Calculated properties

formula & space group & method & remark & formation energy from the elements [eV/atom] \\
\hline
MoTi2C & Cmcm & DFT-LDA & doubtful: it includes the strain energy of another functional's geometry & -0.3 \\
Ga5NPAs3 & Imm2 & hybrid DFT (HSE06) & - & -0.3 \\
K5CsP2 & P3m1 & RPA@r2SCAN & - & -0.3 \\
B7NAs6 & I-4m2 & DFT (r2SCAN) & - & 0.0 \\
Pb6S2SeTe3 & Pmmm & r2SCAN+rVV10 & - & -0.5 \\
Li2BaSiO4 & I-42m & RPA@r2SCAN & doubtful: it includes the strain energy of another functional's geometry & -2.9 \\
Pb3AsClBr2 & P4/mmm & DFT-LDA & doubtful: it includes the strain energy of another functional's geometry & -0.7 \\
AlCu4Co2 & R3m & hybrid DFT (HSE06) & doubtful: it includes the strain energy of another functional's geometry & 0.0 \\
Sn2TiS4Se2 & C2/m & DFT-LDA & doubtful: it includes the strain energy of another functional's geometry & -0.7 \\
In8N3As4Bi & P3m1 & PET-OMAD-S (machine-learned potential) & - & 0.1 \\
LuY5Bi6 & C2/m & PET-OMAD-S (machine-learned potential) & - & -0.9 \\
Ga5AlCu2Ce2 & Amm2 & DFT (PBEsol) & - & -0.5 \\
YPdAu4 & F-43m & SG4 & - & -0.5 \\
Sc2SiSe & R-3m & SCAN+rVV10 & - & -1.3 \\
ZnMg4SeTe4 & Cm & DFT (PBEsol) & - & -0.8 \\
Cd4Rh2Mn & P4/mmm & SevenNet-l3i5 (machine-learned potential) & - & 0.0 \\